At the ωB97X-D3(BJ) level, the gas-phase formation of W(SiCl3)F5 and HF from WF6 and SiHCl3 by silylation shows a length of the newly formed W–Si bond in the first product of 2.57 Å, a MBO of the newly formed W–Si bond in product 1 of 0.87, a charge on W in the first product from Hirshfeld population analysis of 0.82 e, a length of the new hydrogen–fluorine bond in the second reaction product of 0.93 Å and a Mayer bond order (MBO) of the newly formed H–F bond in the second product of 0.97.

According to ωB97X-D3(BJ), the gas-phase reaction WCl5 + SiH(OSiH3)3 → W(Si(OSiH3)3)Cl4 + HCl (second reactant: a molecular model of a hydride; surface modeled: silica) (remark: the new group bends back onto the metal, which a surface may not allow) has a length of the newly formed W–Si bond in the first product of 2.46 Å, a MBO of the newly formed W–Si bond in product 1 of 0.91 and a charge on W in the first product from Hirshfeld population analysis of 0.39 e.

According to ωB97X-D3(BJ), the gas-phase formation of W(SiH3)Br4 and HBr from WBr5 and SiH4 by silylation has a length of the newly formed W–Si bond in the first product of 2.55 Å, a MBO of the newly formed W–Si bond in product 1 of 0.93, a charge on W in the first product from Hirshfeld population analysis of 0.31 e, a length of the new hydrogen–bromine bond in the second reaction product of 1.42 Å and a Mayer bond order (MBO) of the newly formed H–Br bond in the second product of 0.99.

At the ωB97X-D3(BJ) level, gaseous W(SiMe3)F5⁻ (doublet, anion of: pentafluoro(trimethylsilyl)tungsten) shows a W–Si interatomic distance of 2.548 Å, a minimum center–ligand bond length r(W–F) of 1.866 Å, a maximum W–F distance (central atom to ligand) of 1.955 Å, a F-W-F bond angle (min.) of 79 deg, a largest ∠F–W–F of 170 deg and a min ∠F-W-Si of 74 deg.